PbGaCo2 in Fm-3m, no. 225; r2SCAN meta-GGA; net magnetization: 0.42 Bohr magnetons per atom
Zn16CuAg7B8O32 in I-42m, no. 121; r²SCANh; net magnetization: 0.00 Bohr magnetons per atom
Ga2SiS in I-42d, no. 122; r²SCAN+rVV10; atomic volume: 21.3 Å³ per atom
Fe3Mn(2 1 0) in P4/mmm, no. 123; r2SCAN meta-GGA; surface energy γ: 2.26 J/m²
orthorhombic LuFeO3 in Pnma; r²SCAN+U; bulk modulus B0: 199 GPa
SnPbTeSe in R3m, no. 160; HSE06 hybrid DFT; calculated direct band gap: 0.41 eV; calculated SOC-corrected band gap: 0.00 eV
AlB2-type WB2 in P6/mmm; r2SCAN meta-GGA; calculated density: 13.00 g/cm³; atomisation energy per atom: 6.83 eV atom⁻¹; density of states at the Fermi level: 0.429 per eV per atom; vs measured: WB2 (hexagonal): density 12.75 g/cm³
Sn9TiO20(1 0 -1) in C2/m, no. 12; r2SCAN meta-GGA; ionization potential: 7.68 eV
chalcopyrite BeSiAs2(1 1 0) in I-42d, no. 122; RPBE; RPBE-calculated hydrogen adsorption energy ΔE_H*: -0.20 eV
Mo8InLa15O48 in Cm, no. 8; HSE06 hybrid DFT; calculated band gap: 5.02 eV
LiMgAsO4 in Pnma; r²SCAN+rVV10; calculated density: 3.79 g/cm³; E_compound − E_competing phases: 4 meV per atom; atomisation energy per atom: 4.78 eV atom⁻¹
B33 PtHf(1 1 0) in Cmcm, no. 63; r2SCAN meta-GGA; electron work function: 4.42 eV